When HCOO on Rh(111) with 6.0 preadsorbed Cl atoms per nm² (lateral cell area: 1.01 nm²) is calculated with rev-vdW-DF2, the shortest bond from adsorbate O to surface Rh is 2.08 Å, the longest O-C bond length within the adsorbate is 1.27 Å and the C-H bond length within the adsorbate is 1.11 Å.